Calculated properties

Crystal & Space group & Theory & Remark & Energy relative to the composition-weighted average of Hf$_2$Cu$_2$GeSiSb$_2$ and Hf$_2$Cu$_2$GeSiBi$_2$ in their P$\bar{4}$m2 forms [meV per atom] \\
\hline
Hf$_4$Cu$_4$Ge$_2$Si$_2$Bi$_3$Sb & #42 & r2SCAN+SOC & doubtful: it includes the strain energy of another functional's geometry & 2.102 \\